At the PBEsol + dilute-defect thermodynamics with r²SCAN vibrations level, the Zr vacancy in hexagonal Al3Zr4 (space group P6/mmm, hexagonal) (site of multiplicity 2 and symmetry 6mm) (remark: the same calculation in r2SCAN missed its lab check on diffusion in compounds) shows a log10 of the equilibrium defect site fraction (per lattice site) at 400 °C, on-stoichiometry of -16.1, a log10 of the equilibrium defect concentration per lattice site at 400 °C with 0.2 at.% excess Al of -13.1 and a log10 of the equilibrium defect concentration per lattice site at 400 °C with 0.2 at.% excess Zr of -19.1.

According to PBEsol + dilute-defect thermodynamics with r²SCAN vibrations, antisite Zr on the Al sublattice in orthorhombic AlZr (space group Cmcm, orthorhombic) (remark: not checked against measurements) has a log10 of the equilibrium defect site fraction (per lattice site) at 400 °C, on-stoichiometry of -8.4, a log10 of the equilibrium defect concentration per lattice site at 400 °C with 0.2 at.% excess Al of -14.2 and a log10 of the equilibrium defect concentration per lattice site at 400 °C with 0.2 at.% excess Zr of -2.7.

According to RPBE + dilute-defect thermodynamics with r²SCAN vibrations, antisite Pd on the Al sublattice in trigonal Al3Pd2 (space group P-3m1, trigonal) (site of multiplicity 2 and symmetry 3m.) (remark: not checked against measurements) has a log10 of the equilibrium defect site fraction (per lattice site) at 400 °C, on-stoichiometry of -14.5, a log10 of the equilibrium defect concentration per lattice site at 400 °C with 0.2 at.% excess Al of -15.4 and a log10 of the equilibrium defect concentration per lattice site at 400 °C with 0.2 at.% excess Pd of -13.3.

At the RPBE + dilute-defect thermodynamics with r²SCAN vibrations level, a native Ti interstitial in orthorhombic titanium monosilicide (TiSi) (space group Pnma, orthorhombic) (Ti-Ti dumbbell on Ti's site, lowest such form found) (remark: not checked against measurements) shows a log10 of the equilibrium defect site fraction (per lattice site) at 400 °C, on-stoichiometry of -39.9, a log10 of the equilibrium defect concentration per lattice site at 400 °C with 0.2 at.% excess Si of -49.4 and a log10 of the equilibrium defect concentration per lattice site at 400 °C with 0.2 at.% excess Ti of -30.2.

At the r²SCAN + dilute-defect thermodynamics with r²SCAN vibrations level, antisite Al on the Nb sublattice in tetragonal niobium trialuminide (Al3Nb) (space group I4/mmm, tetragonal) (D022 structure) (remark: not checked against measurements) shows a log10 of the equilibrium defect site fraction (per lattice site) at 400 °C, on-stoichiometry of -19.8, a log10 of the equilibrium defect concentration per lattice site at 400 °C with 0.2 at.% excess Al of -5.4 and a log10 of the equilibrium defect concentration per lattice site at 400 °C with 0.2 at.% excess Nb of -30.6.

At the r²SCAN + dilute-defect thermodynamics with r²SCAN vibrations level, the Nb vacancy in hexagonal niobium disilicide (NbSi2) (space group P6_222, hexagonal) (remark: this method missed its lab check on diffusion in compounds) shows a log10 of the equilibrium defect site fraction (per lattice site) at 400 °C, on-stoichiometry of -17.5, a log10 of the equilibrium defect concentration per lattice site at 400 °C with 0.2 at.% excess Nb of -32.2 and a log10 of the equilibrium defect concentration per lattice site at 400 °C with 0.2 at.% excess Si of -3.8.